O diffusion in bulk fcc Cu by RPBE (remark: the same calculation in r2SCAN missed its lab check) → sum of migration energy and any defect formation energy 0.47 eV
Ta self-diffusion in bulk bcc Ta by r²SCAN (remark: this method missed its lab check) → sum of migration energy and any defect formation energy 3.89 eV